Q: What does r2SCAN on r2SCAN+rVV10 geometries give for 2H-MoS2 (space group P63/mmc) with I replacing 1% of the S atoms (3.7×10²⁰ cm⁻³) (bulk layered structure, periodically repeated neutral impurities, r2SCAN+rVV10 lattice of the pure host, spin-orbit coupling not included) (remark: not checked against measurements; its carriers are neither clearly free nor bound; the conduction band edge is ill-defined)?
A: The doping-induced shift of the lowest sublevel of the split conduction band edge (majority spin) is -0.169 eV, the spectral weight of the lowest CBM-derived majority-spin level is 37 %, the 2nd-lowest majority-spin CBM sublevel shift (doped minus undoped) is 0.002 eV, the share of spectral weight in the second-lowest sublevel of the split CBM, majority spin is 32 %, the majority-spin doping-induced shift of the third-lowest split conduction band edge level is 0.045 eV and the SW of the third-lowest conduction-band-edge sublevel, majority spin is 20 %.

Task: estimate the optB88-vdW//rev-vdW-DF2 result for the reaction Ir(MeCp)(chd)* + H* → Ir(chd)* + MeCpH* on Ir(211) precovered with 5.5 H per nm² (1.82 nm² cell, MeCpH: 1-methylcyclopentadiene, chd: 1,3-cyclohexadiene) (remark: the same calculation in rev-vdW-DF2 missed its lab check on clean surfaces' barriers; an adsorbate's ring lies on the surface, and has nearly left its metal; the barrier may be too low, as DFT didn't follow the whole path; a lower path may have been missed).
Answer: ΔE‡ from the separately adsorbed reactants 0.64 eV

Task: estimate the LAK on r2SCAN geometries result for an O atom (bonded to 1 Ga and 2 Zn; 2.89 Å from the defect) at interstitial H (charge -1; as H on metal; nearest metals Zn at 1.6 Å, Zn at 1.7 Å, Zn at 2.9 Å, Zn at 3.1 Å and Zn at 3.2 Å) in amorphous multicomponent oxide with In, Ga and Zn cations in a mole ratio of 1:3:6 (remark: such values missed their lab check; a learned potential made the glass; usually not the lowest form at this charge; includes a lasting rearrangement of the glass).
Answer: ¹⁷O NMR quadrupolar coupling parameter C_Q 4.11 MHz

Q: What does r2SCAN + one-dimensional multiphonon theory with HSE06 coupling give for a defect pair of substitutional beryllium on the gallium site and a gallium monovacancy in gallium nitride (GaN) (spin state with total moment 3 μB for defect charge -1 and 2 μB for defect charge -2, metastable form of the defect at charge -2) (remark: the spin is unsure; from an extrapolated curve; other routes probably dominate; such values missed their lab check badly, and real capture can be far faster)?
A: The direct multiphonon hole capture cross-section at 300 K, charge state -2 is 4.7e-18 cm².

Q: What does LAK on r2SCAN geometries give for an O atom (bonded to 1 In, 1 Ga and 2 Zn at 1.86 to 2.24 Å) in amorphous multicomponent oxide with In, Ga and Zn cations in a mole ratio of 1:3:2 (non-defective cell, melt-quench realization 6) (remark: such values missed their lab check; a learned potential made the glass)?
A: The ¹⁷O NMR quadrupolar coupling parameter C_Q is 2.19 MHz.

Q: What does RPBE ΔSCF on r2SCAN+rVV10 geometries give for a surface Co atom (bonded to 9 Co, and to Cl and In of the adsorbate; 0.1 Å above the adsorbate-free surface's top heavy atom) beside reacted InCl3 (split into In (on Co) and 3 × Cl (on Co)) on bare Co(0001) (coverage 1.19 per nm²) (remark: its lab check passed, but had no case like this; its calibration, in a metal, may not carry over; other products may be lower; about the mean of a spin-split line)?
A: The Co 2p3/2 core-level binding energy relative to EF (calibrated against one experimental peak) is 778.09 eV.

Task: estimate the HSE06 on r2SCAN geometries result for an H atom (neighbours Ga at 1.60 Å (which has 3 O), Zn at 1.91 Å (3 O); nearest O at 2.66 and 2.72 Å) at an O vacancy holding one H (charge +1; as H on metal; the missing O was bonded to 2 Ga and 2 Zn; nearest metals Ga at 2.2 Å, Zn at 2.4 Å, Ga at 2.4 Å, Zn at 2.6 Å and Ga at 3.5 Å) in amorphous gallium zinc oxide with an atomic Ga:Zn ratio of 2:1 (remark: such values missed their lab check, which had only other elements; a learned potential made the glass).
Answer: C_Q (e²qQ/h) of ²H 0.070 MHz and quadrupole asymmetry parameter η 0.28

Task: estimate the DFT-HSE06 result for substitutional iridium on the aluminum site in AlGaSb2 (P-4m2, no. 115) (alloy with ordered site occupancies) (remark: a lower state may be missing).
Answer: E_ZPL (hole capture, initial charge -1) 0.73 eV, reorganization energy for hole capture by the q = -1 defect 0.12 eV, mean phonon energy of the q → q + 1 hole-capture transition with q = -1 17 meV, lower-bound Huang-Rhys factor for capture of a hole by the defect with charge -1 7.3, classical barrier ΔEb for non-radiative hole capture in the -1 charge state 0.73 eV and luminescence band maximum for radiative capture of a hole by the defect with charge -1 0.60 eV

Q: What does r2SCAN molecular dynamics give for one impact of a neutral 50 eV Ar atom on a-SiO2, 2.1 –OSiMe3 + 2.1 –OH per nm² (normal incidence, impact parameter 1.65 Å to H (1.5 Å above the top) and 0.92 Å to O (1.2 Å below the top), slab at 0 K, at the instant of peak force on the projectile) (remark: one trajectory, not a mean; a learned potential made the glass)?
A: The force acting on the projectile is 30.7 eV/Å and the distance between the projectile and the nearest O atom is 1.58 Å.

Q: What does r2SCAN+rVV10 give for the reaction Si-N-H* + TaCl5 → Si-N-TaCl4* + HCl (next cycle's ligand exchange; following N-H* + SiCl4 → N-SiCl3* + HCl and then N-SiCl3* + NH3 → N-SiCl2(NH2)* + HCl and then N-SiCl2(NH2)* + NH3 → N-SiCl(NH2)2* + HCl and then N-SiCl(NH2)2* + NH3 → N-Si(NH2)3* + HCl; the grafted Si is bonded to one NH of the surface) on (0001) surface of β-Si3N4 covered with NH2 (6.0 nm⁻²) and NH (6.0 nm⁻²) (cell area 1.50 nm²)?
A: The ZPE contribution to Ea (from the adsorbed state) is -0.01 eV, the ΔZPE (separated reactants → transition state) is 0.04 eV, the ΔE_ZPE for reactant adsorption before reaction is 0.06 eV and the ΔE_ZPE of reaction, separated products minus separated reactants is -0.14 eV.

Task: estimate the r2SCAN on r2SCAN+rVV10 geometries result for intact adsorbed CO on aminated monoclinic HfO2(001), with 3.8 bridging NH2 and 3.8 bridging OH per nm² (coverage 0.95 per nm²) (remark: the surface is metastable, as it has a lower form).
Answer: adsorbate-induced vacuum level shift relative to the adsorbate-free surface -0.07 eV

Q: What does r2SCAN with half a core hole give for an O atom (neighbours Ga at 1.91 Å (which has 4 O), Zn at 2.02 Å (4 O), Zn at 2.05 Å (4 O), In at 2.15 Å (5 O)) in amorphous multicomponent oxide with In, Ga and Zn cations in a mole ratio of 2:2:1 (defect-free, melt-quenched sample 8, broadened by 1 eV, energy scale aligned to the experimental peak of ZnO) (remark: not checked against measurements; a learned potential made the glass)?
A: The maximum cross-section σ_max of the 1st of 4 O K-edge absorption peaks is 1.29 Mb, the cross section at the 2nd of 4 maxima in the O K-edge NEXAFS is 0.92 Mb, the peak absorption cross section σ_peak at the oxygen K edge (3rd peak out of 4) is 0.81 Mb and the σ_peak (O K-edge, peak 4 of 4) is 0.48 Mb.

Q: What does r2SCAN+rVV10 give for a surface Zr atom (bonded to 6 O, and to N of the adsorbate; 0.9 Å below the adsorbate-free surface's top heavy atom; one of 2 alike) beside intact adsorbed Ti(NMe2)4 on clean (-111) face of ZrO2 in the monoclinic phase (surface coverage 0.75 nm⁻²)?
A: The shortest Zr–O bond length is 2.09 Å, the Zr-O bond length (max) is 2.33 Å and the Zr–N(ads) bond length is 2.29 Å.

Q: What does DFT-r2SCAN give for the Cu-N pair (Cu on Rh's site and interstitial N) in Rh (Fm-3m) (108-site supercell) (remark: not checked against measurements)?
A: The Eb of the most stable configuration found (Eb > 0 for attraction) is 0.176 eV.

Q: What does DFT-r2SCAN give for a Zn atom (neighbours O at 1.93, 2.01 and 2.02 Å; H at 1.65 Å; nearest metal Zn at 2.98 Å; 1.65 Å from the defect) at an O vacancy with one H 4.0 Å away (charge +1; as H on metal; the missing O was bonded to 1 In and 2 Zn; the metals nearest to the vacant site are Zn at 1.8 Å, In at 2.2 Å, Zn at 2.3 Å, In at 2.8 Å and Ga at 3.1 Å) in amorphous InGaZnO4 generated with a cooling rate of 270 K/ps (remark: such values missed their lab check; a learned potential made the glass; includes a lasting rearrangement of the glass)?
A: The ⁶⁷Zn quadrupolar coupling constant C_Q is -13.6 MHz and the quadrupole asymmetry parameter η is 0.67.

Task: estimate the HSE06 on r2SCAN+rVV10 geometries result for (Al, Ta):HfO2, antipolar orthorhombic Pbca, Al/(all cations) = 6.25%, Ta/(all cations) = 6.25% (polar-phase (001) in-plane lattice, ε∥ = +2%, this phase in its lowest-energy epitaxial orientation, single quasirandom Hf28Al2Ta2O64 supercell) (remark: not checked against measurements).
Answer: excess energy over the monoclinic thin film 110.8 meV per formula unit

Q: What does r2SCAN molecular dynamics give for the recoil ejection of Zn from the surface of bare zinc-blende ZnS(110) (Zn recoil perpendicular to and away from the surface, site 0.56 Å below the outermost atom, 3 Zn–S surface bonds, cell area 1.22 nm², 0 K) (remark: not checked against measurements)?
A: The est. post-escape outward K.E. of Zn (recoil energy 7.413 eV) is 0.08 eV and the est. post-escape outward K.E. of Zn (recoil energy 7.821 eV) is 0.76 eV.

Q: What does r2SCAN-D4/SMD//B3LYP-D4 with 12 explicit outer waters give for the equilibrium [Ga(C3H2O4)2(H2O)2]⁻ + C3H2O4²⁻ ⇌ [Ga(C3H2O4)3]³⁻ + 2 H2O in aqueous solution (ligand, in any protonation state: malonate) (remark: the same calculation in ωB97M-V/SMD missed its lab check; the method's mean absolute error on like measurements is 2.9 log units)?
A: The log10 K_assoc at T = 25 °C is -3.3.

Q: What does DFT-r2SCAN give for an O atom (neighbours Zn at 1.94 Å (which has 4 O), In at 2.14 Å (5 O), In at 2.18 Å (6 O), In at 2.32 Å (4 O); 3.45 Å from the defect) at an O vacancy holding one H (charge -1; as H on metal; the missing O was bonded to 2 In and 2 Zn; nearest metals Zn at 1.5 Å, In at 1.7 Å, Zn at 2.1 Å, In at 2.5 Å and In at 3.5 Å) in amorphous multicomponent oxide with In, Ga and Zn cations in a mole ratio of 2:1:3 (remark: not checked against measurements; a learned potential made the glass; it may ionize in a larger cell; metals trap two of the electrons, and in HSE06 such forms are almost never as stable as charge +1; without the cell's charged background, about 0.2 eV higher per unit of positive charge; with the core hole its sign may differ)?
A: The O 1s binding energy shift without final-state effects, relative to the O average in the defect-free film is 0.21 eV and the O 1s binding energy shift in the initial-state approximation, relative to the same atom without the defect is -0.56 eV.

Task: estimate the LAK on r2SCAN geometries result for an In atom (bonded to 5 O at 2.00 to 2.35 Å) in amorphous multicomponent oxide with In, Ga and Zn cations in a mole ratio of 2:3:1 (non-defective cell, melt-quench realization 4) (remark: such values missed their lab check, which had only other elements; a learned potential made the glass).
Answer: ¹¹⁵In NQCC (C_Q) -291 MHz

Task: estimate the DFT-r2SCAN result for a V_O filled by one H in amorphous In-Ge-O, In:Ge = 5:1 (H bound to a pair of In atoms at distances of 1.85 and 2.04 Å, q = 0, no O closer to H than the one at 2.89 Å) (remark: a learned potential made the glass).
Answer: Bader charge of H -0.46 e

Q: What does RPBE ΔSCF on r2SCAN+rVV10 geometries give for a C atom (in CH3; bonded to 3 H, and to 3 Ta of the surface) of the adsorbed product of the step GaMe3 → GaMe2* + Me* on bare Ta(110) (coverage 0.81 per nm²) (remark: its lab check passed, but had no case like this; the product may have lower forms)?
A: The C 1s core-level binding energy relative to EF (calibrated against one experimental peak) is 284.26 eV.

Task: estimate the DFT-r2SCAN result for InP (F-43m) with Hf replacing 3.12% of the In atoms (6.1×10²⁰ cm⁻³) (ordered neutral dopants, lattice constants fixed at pristine r2SCAN+rVV10 values) (remark: the same calculation in HSE06 missed its lab check; dopant states pin the Fermi level, so the carrier count is an estimate).
Answer: SOC-induced change in the optical effective mass (undoped host, rigid-band approximation, same electron concentration) 0.0 %

Q: What does RPBE//r2SCAN+rVV10 give for the reaction CH3* → CH3(g) (desorption of a radical) at a surface As atom on otherwise clean AlAs(001)-c(4×4)β (a neighbouring As bears nothing, the dimer is the middle one of its block, 1.28 nm² cell) (remark: not checked against measurements)?
A: The desorption energy (E_des) is 0.95 eV.

Task: estimate the DFT-PBEsol result for the band of the Al-Cl stretch of Cl bonded to Al and Mo (mixed with the motion of the slab's own bonds; the lower in wavenumber of 2 such; 2 modes per cell) at the reacting site after the step MoCl4* → MoCl3* + Cl* (earlier: MoCl5 dissociates at its bond to Cl) on bare Al(111) (1.1 nm² cell) (remark: not checked against measurements; the product may have lower forms).
Answer: IR intensity per cell from the dynamic dipole normal to the surface 3.1 km/mol

Task: estimate the r2SCAN+rVV10 result for Pt(MeCp)Me3 adsorbed on bare Cu2O(111) (coverage 0.81 per nm², intact) (remark: partly dissociated, with a bond stretched by over 18%).
Answer: Bader charge on the adsorbate (net, positive for electron loss) -0.06 e and vacuum level shift ΔE_vac due to adsorption -0.62 eV

Q: What does DFT-PBEsol give for C interface diffusion at the Cu(111) ∥ Ti(0001) CSL interface (near-coincidence match 4:3, rotated through 30°, Ti layer strained in plane by -0.6% and -0.6%) (remark: the same calculation in r2SCAN missed its lab check; an idealized interface)?
A: The energy of C in the substitutional position above its ground-state configuration there is 0.83 eV.

Task: estimate the HSE06 on r2SCAN+rVV10 geometries result for w-ZnS:Ca with Ca at 8.33% of cation sites (fully relaxed Zn44Ca4S48 supercell, one special quasi-random structure) (remark: this method missed its lab check).
Answer: calculated energy gap (counting any defect levels) 3.5 eV

Q: What does r2SCAN+rVV10 give for the reaction Ca-O + H2 → Ca-H + H-O of one molecule with one Ca-O bond in CaMgSi2O6 with an amorphous structure (at one 2.31 Å bond picked for a low transition state, with the attacked Ca bonded to 6 O, and the leaving O to 1 Si and 2 Ca at angles of 108° and 132° to the bond, at the transition state) (remark: a learned potential made the glass; other bonds change too; the attacked bond doesn't fully break)?
A: The imaginary-mode wavenumber with the rest of the host held rigid is 123 cm-1, the Ca···O separation of the attacked centre and the leaving atom is 2.53 Å, the d(Ca–H) between the attacked atom and the attacking atom from the molecule is 2.40 Å, the distance of the transferred hydrogen from the incoming molecule's attacking hydrogen is 1.75 Å and the distance between the leaving-group oxygen and the transferring hydrogen is 1.00 Å.

Q: What does r2SCAN with HSE06 band edges give for interstitial Mg in Ga3AlP4 (P-43m) (an ordered alloy) (remark: a lower state may be missing; such peaks were too low in GaN)?
A: The luminescence band maximum for radiative capture of a hole by the defect with charge 0 is 0.53 eV.

Task: estimate the r2SCAN on HSE06 geometries result for Y on Al's site next to Zr on Al's site in wurtzite AlN (P63mc) (charge -1, spin 1, about Cs symmetry, nucleus: Al with 4 N at 1.88 to 1.90 Å, 5.41 Å from the atom with the most spin, mean of 2 alike) (remark: sensitive to the k-mesh; the isotropic part lacks core polarization).
Answer: isotropic component of the aluminum-27 hyperfine interaction 3.96 MHz and ²⁷Al dipolar hyperfine coupling b (A∥ = a_iso + 2b) 0.30 MHz

Q: What does rev-vdW-DF2 on r2SCAN+rVV10 geometries give for one H2 molecule on free-standing monolayer 1H-MoS2, vacancy of one Mo plus all six S neighbours (remark: r2SCAN+rVV10 missed its lab check on the few such cases measured; the empty opening is metastable; the gas bonds to the opening on its way, and may stay there; the molecule splits and forms again on the way; the molecule can also react with the sheet; partly strain, at r2SCAN+rVV10's lattice constant)?
A: The permeation transition-state energy relative to the gas phase is 0.148 eV and the diffusion barrier through the sheet, starting from the physisorption site is 0.208 eV.